Crystal & Space group & experiment & Functional & Remark & Formation energy [eV per atom] \\
\hline
zabuyelite (Li2CO3) & C2/c & formation enthalpy = -1215.5 kJ/mol (monoclinic, 298 K) & vdW-DF-cx & - & -2.0 \\
defect chalcopyrite In2HgTe4 & - & - & GGA-PBE & - & -0.3 \\
tetragonal cesium silver telluride CsAg5Te3 & P42/mnm & - & revPBE & - & -0.3 \\
NaMnF3 & Pnma & - & r2SCAN+rVV10 & - & -3.0 \\
matlockite-type BiOBr & - & formation enthalpy = -297 kJ/mol & r2SCAN+D3 & - & -1.3 \\
infinite-layer NiLaO2 & - & - & r2SCAN+rVV10 & - & -2.5 \\
hexagonal Th-Rh compound Th7Rh3 & P63mc & formation enthalpy = -757.3 kJ/mol, or -0.7849 eV/atom (hexagonal, 298 K) & AM05 & - & -0.5 \\
Heusler AlVMn2 & Fm-3m & - & HSEsol & - & -0.4 \\
orthorhombic KCN & Pmmn & KCN (Fm-3m): formation enthalpy = -0.3904 eV/atom (298 K) & optB86b-vdW & - & -0.4 \\
trigonal Cu2BaGeS4 & P3121 & - & r²SCAN & - & -1.0 \\
potassium red bronze (Mo3KO9) & - & - & GGA-PBEsol & - & -2.0 \\
TiBr2 & P-3m1 & formation enthalpy = -405.85 kJ/mol (298 K) & AM05 & it relaxed far from the starting structure & -1.0 \\
monoclinic Bi7O5F11 & C2 & - & PBE+D3 & - & -2.1 \\
cubic Sc2O3 & Ia-3 & formation enthalpy = -1910.6 kJ/mol & B3LYP & - & -3.9 \\
filled skutterudite Ru4EuSb12 & - & - & HSE06+D3 & - & -0.5 \\
rock-salt EuTe & Fm-3m & formation enthalpy = -389.9 kJ/mol (rock-salt, 298 K) & vdW-DF3-opt2 & - & -1.7 \\
antifluorite Rb2S & - & formation enthalpy = -83.2 kcal/mol, or -1.2 eV/atom (298 K) & rVV10 & - & -1.1 \\
rhombohedral Bi2Te3 & R-3m & formation enthalpy = -77.4 kJ/mol (298 K) & r2SCAN+rVV10 & - & -0.3 \\
211 MAX phase AlTa2C & - & - & vdW-DF-cx & - & -0.6 \\
hexagonal lutetium silicide Lu5Si3 & P63/mcm & - & vdW-DF3-opt2 & - & -0.7 \\
AlB2-type CrB2 & - & formation enthalpy = -30 kcal/mol (hexagonal) & GGA-PBE & - & -0.4 \\
monoclinic B4C & Cm & B4C (R-3m): formation enthalpy = -71 kJ/mol (298 K) & BLYP & - & -0.1 \\
orthorhombic cesium gadolinium mercury selenide CsGdHgSe3 & Cmcm & - & r2SCAN, corrected for spin-orbit coupling & - & -1.5 \\
cubic thallium oxide Tl2O3 & Ia-3 & formation enthalpy = -390.6 kJ/mol (298 K) & r²SCAN & - & -0.8 \\